Calculated properties

compound  space group  case  theory  remark  result  experimental value
PtPb  P63/mmc  -  RPBE  doubtful  average Fermi velocity 7.750 10⁵ m/s  -
Heusler InCo₂Fe  -  -  DFT (PBE)  -  average Fermi velocity 5.805 10⁵ m/s; largest atomic spin magnetic moment 2.821 μ_B  -
SnInCu  I4mm  -  rSCAN  doubtful  average Fermi velocity 11.03 10⁵ m/s  -
Sn₃Na  Pm3̄m  -2.4% uniaxial strain along [001]  DFT (r2SCAN)  doubtful  average Fermi velocity 7.398 10⁵ m/s; energy relative to the unstrained structure 1.957 meV per atom  -
BaPtGe  P-6m2  on the lattice of BaPtSb  DFT (PBEsol)  doubtful  average Fermi velocity 3.385 10⁵ m/s  -
Pd₂SbHg  Fm3̄m  -  DFT (r2SCAN)  doubtful  average Fermi velocity 7.725 10⁵ m/s  -
ordered In₀.₅Ga₀.₅Bi  P4/mmm  +4.5% biaxial strain in the (001) plane  WC  doubtful  average Fermi velocity 9.169 10⁵ m/s  -
GaInNSb  P3m1  -  DFT (PBEsol)  doubtful  average Fermi velocity 4.413 10⁵ m/s  -
AlTi  Cmmm  -  DFT (r2SCAN)  doubtful  average Fermi velocity 4.091 10⁵ m/s  -
L11 NiCu  R-3m  -  DFT (PBEsol)  -  average Fermi velocity 3.507 10⁵ m/s; total-energy difference E − E_P4/nmm -5.60 meV per atom  -
ZrTiN2  P-6m2  +1.5% biaxial strain in the (0001) plane  DFT (LDA)  doubtful  average Fermi velocity 4.303 10⁵ m/s  -
L12 Pt₃Pd  -  -  WC  doubtful  average Fermi velocity 2.877 10⁵ m/s  -
BiSn  Pm3̄m  -  DFT (r2SCAN)  -  average Fermi velocity 13.28 10⁵ m/s; total-energy difference E − E_Cmce 77.83 meV per atom  -
Cd  R3̄m  -  r²SCAN+D3(BJ)  doubtful  average Fermi velocity 15.21 10⁵ m/s  -
NbTiN₂  P4/mmm  -  DFT (r2SCAN)  doubtful  average Fermi velocity 7.852 10⁵ m/s  -
NaCl-type TbN  -  -0.8% uniaxial strain along [111]  DFT (PBE)  -  average Fermi velocity 0.874 10⁵ m/s; largest atomic spin magnetic moment 5.880 μ_B; energy relative to the unstrained structure 0.877 meV per atom; uniaxial stress σ (positive in tension) -2.085 GPa  unstrained TbN (rock salt, Fm-3m): ordered moment 7 μB (for Tb)
Sn₂ZnCa  P4/mmm  -  optB88-vdW  doubtful  average Fermi velocity 6.821 10⁵ m/s  -
fcc Ag  -  -  PW91  -  average Fermi velocity 14.07 10⁵ m/s  -
L12 Ni₃Ge  -  -  DFT (LDA)  -  average Fermi velocity 1.691 10⁵ m/s  -
CsCl-type CaPd  Pm-3m  -  DFT (PBEsol)  doubtful  average Fermi velocity 6.386 10⁵ m/s  -
AgZr2  I4/mmm  on the lattice of CuZr2  DFT (PBE)  doubtful  average Fermi velocity 4.356 10⁵ m/s  -
ordered InP₀.₅Sb₀.₅  R3̄m  -  DFT (PBEsol)  doubtful  average Fermi velocity 10.12 10⁵ m/s  -
ordered Hf₀.₅Zr₀.₅N  P6̄m2  -3% biaxial strain in the (0001) plane, other dimensions held  DFT (PBE)  doubtful  average Fermi velocity 5.028 10⁵ m/s  -
Hg  P6/mmm  -1.6% uniaxial strain along [0001]  PBE+D3  -  average Fermi velocity 10.59 10⁵ m/s  -
ScNi  Pm3̄m  -1.5% biaxial strain in the (001) plane  MS2  -  average Fermi velocity 6.249 10⁵ m/s  -
LiAs  P4/mmm  -  PW91  doubtful  average Fermi velocity 12.70 10⁵ m/s  -
D03-ordered AlFe₃  -  -  DFT (PBEsol)  -  average Fermi velocity 2.404 10⁵ m/s; largest atomic spin magnetic moment 2.307 μ_B  ordered moment 2.14 μB (D03, for Fe, the other Fe site, not Fe1)
NiAg  R-3m  on the lattice of NiCu  AM05  -  average Fermi velocity 3.807 10⁵ m/s; largest atomic spin magnetic moment 0.120 μ_B  -
LiNiO2  C2/m  +1.5% biaxial strain in the (100) plane  DFT (PBEsol)  -  average Fermi velocity 1.469 10⁵ m/s; spin polarisation near the Fermi level 98.48 %; largest atomic spin magnetic moment 0.708 μ_B; energy relative to the unstrained structure 2.885 meV per atom  -
Zn₂VLa  P4/mmm  on the lattice of LaMnZn2  RPBE  -  average Fermi velocity 2.518 10⁵ m/s; spin polarisation near the Fermi level 19.55 %; largest atomic spin magnetic moment 1.359 μ_B  -
CuAgPd₂  Fm3̄m  -  DFT (PBEsol)  -  average Fermi velocity 3.137 10⁵ m/s  -
NiPtCoW  Pmmm  -  optB88-vdW  doubtful  average Fermi velocity 2.242 10⁵ m/s  -